DFT results

Li5PS4Cl2 (Amm2), -1.5% [010] uniaxial strain | LDA | CBM effective mass 1.18 m0
MgZn3SSe3 (Pm), biaxial ε_∥ = -1%, (001) plane | MACE-MPA-0 (machine-learned potential) | energy relative to the unstrained structure 0.980 meV atom⁻¹ | mean in-plane stress (negative in compression) -0.668 GPa
GaSc2BN4 (Pmm2), cell parameters taken from GaAl2BN4 | rev-vdW-DF2 (remark: doubtful: the gap is so narrow that the bands may be crossed or inverted) | calculated energy gap 0.02 eV
MnWCoNi (Fmmm), biaxial ε_∥ = -0.75%, (001) plane | vdW-DF-cx (remark: doubtful: it includes the strain energy of another functional's geometry) | energy relative to the unstrained structure 10.69 meV atom⁻¹
In2Cu (P-3m1) | PBE | D(E) averaged from about 0.2 eV below to about 0.2 eV above E_F 0.354 states/eV per atom | average electron speed at the Fermi level 10.96 10⁵ m/s | ħω_p (directional average) 8.120 eV | intraband plasma frequency ω_p (E ∥ ab) 8.658 eV | intraband plasma frequency ω_p (E ∥ c) 6.918 eV | mean ρ_0 × λ over crystal directions 9.428 10⁻¹⁶ Ω m²
TaW3N4 (Amm2), biaxial ε_∥ = +1%, (001) plane | PET-OMAD-S (machine-learned potential) | cell volume per atom 10.4 Å^3/atom
Ti4C3 (R-3m), biaxial ε_∥ = -1.5%, (10-10) plane | PBEsol | D(E) averaged from about 0.2 eV below to about 0.2 eV above E_F 0.720 states/eV per atom | energy relative to the unstrained structure 3.089 meV atom⁻¹ | mean in-plane stress (negative in compression) -2.677 GPa
Ge3Si3N8 (C2), biaxial ε_∥ = -2.4%, (010) plane | PBE | energy relative to the unstrained structure 11.82 meV atom⁻¹ | mean in-plane stress (negative in compression) -7.203 GPa